First-principles data

Q: What does DFT-r2SCAN give for Cs2RbPaO4 [P2/m]?
A: The average volume per atom is 21.9 A^3/atom.

Task: estimate the DFT-r2SCAN result for CaPd14Bi [P4/mmm].
Answer: resistivity–mean free path product along the worst axis 15.6 ×10⁻¹⁶ Ω m²

Q: What does DFT-r2SCAN give for hexagonal Ge7Pt12Sc2 [No. 174]?
A: The average volume per atom is 16.4 A^3/atom.

Task: estimate the r²SCAN+U result for monoclinic Cl6I2Rb3U [No. 12].
Answer: EFG V_zz (I) 6.47 ×10²¹ V/m², asymmetry parameter of the electric field gradient at I 0.30, unsigned quadrupole coupling constant (QCC) of I 108 MHz and highest I NQR frequency 31.7 MHz